* CHC(CF3)O adsorbed on Rh(211): rev-vdW-DF2 minimum bond length from adsorbed-species carbon to surface rhodium 2.01 angstrom, minimum bond length from adsorbed-species oxygen to surface rhodium 2.00 angstrom, carbon–hydrogen bond length in the adsorbate 1.10 angstrom, longest intra-adsorbate C-C bond length 1.54 angstrom, carbon–oxygen bond length in the adsorbate 1.32 angstrom, longest C–F bond in the adsorbed species 1.36 angstrom